Simulation summary

| formula | symmetry | system | functional | ionization energy [eV] |
|---|---|---|---|---|
| Mg2SSe | No. 166 | (11-20) slab, 3.8 Å thick film | DFT (r2SCAN) | 5.59 |